Within r²SCAN+U+rVV10, Na2PbVCl6 (R3, #146) is found to have a site moments (V) of 2.51 μB.
K2TlCd2F7 (I4/mmm) was studied in r²SCAN shifted to the HSE06 gap, where its refractive index at 589 nm (across c) equals 1.57 and its refractive index at 589 nm (along c) equals 1.58.
Within r²SCAN+rVV10, Ca3GeCl8 (R-3m, #166) is found to have an electrons per atom (filled shells, Ge 4s) of 2.0, a band centre from the valence band top (filled shells, Ge 4s) of -5.51 eV, an electrons per atom (filled shells, Ge 4p) of 1.5, an electrons per atom (filled shells, Cl 3p) of 5.6 and a band centre from the valence band top (filled shells, Cl 3p) of -2.27 eV.
LaMnNi3Al (P-6m2, #187) was studied in DFT (r2SCAN), where its site moments (La) equals -0.10 μB, its site moments (Mn) equals 3.54 μB, its site moments (Ni) equals 0.33 μB and its site moments (Al) equals -0.04 μB.
Within DFT (r2SCAN), ScHf2AgN (P4/mmm) is found to have a reflectance (450 nm) of 50 %, a reflectance (550 nm) of 46 %, a reflectance (633 nm) of 48 % and a reflectance (650 nm) of 48 %.
Within DFT (r2SCAN), HfZr2Al (P4/mmm, #123) is found to have an absorption of a small sphere in water (400 to 700 nm) of 13 μm²/μm³ and an absorption of a small sphere in water (700 to 1350 nm) of 4.2 μm²/μm³.
Within DFT (r2SCAN), BaSrAuSi3 (Fmmm, #69) is found to have a states at the Fermi level of 0.16 per eV per atom.
MnV4O12 (C2, #5) was studied in r²SCAN+U, where its electron density of states mass equals 4.0 m_e, its effective density of conduction states at 300 K equals 2e+20 per cm³, its distance to the next conduction band of its spin equals 0.19 eV, its hole mass equals 28 m_e, its hole density of states mass equals 15 m_e and its effective density of valence states at 300 K equals 1.5e+21 per cm³.
La2Ni2Zn (Immm, #71) was studied in DFT (r2SCAN), where its resistivity times mean free path along worst axis equals 25.0 ×10⁻¹⁶ Ω m².
KNaAl2O(AsO4)2 (Pnma, #62) was studied in r²SCAN shifted to the HSE06 gap, where its refractive index at long wavelengths equals 1.64, its electronic permittivity equals 2.68, its refractive index at 589 nm equals 1.65, its birefringence at long wavelengths equals 0.013, its birefringence at 589 nm equals 0.014 and its Abbe number equals 60.
Y3Ni4Al2 (C2/m, #12) was studied in DFT (r2SCAN), where its nearest neighbours (Ni–Al) equals 2.39 Å and its nearest neighbours (Y–Ni) equals 2.75 Å.
Within DFT (r2SCAN), Ca2(BO3)Cl (P21/c, #14) is found to have an elastic constant (C11) of 85.3 GPa, an elastic constant (C12) of 49.2 GPa, an elastic constant (C13) of 46.5 GPa, an elastic constant (C22) of 141 GPa, an elastic constant (C23) of 52.2 GPa and an elastic constant (C33) of 116 GPa.